{"formula": "MnCoPt2Pd2Ni10", "sg": "I4/mmm", "xc": "OFR2", "net spin moment [μB per atom]": 0.8}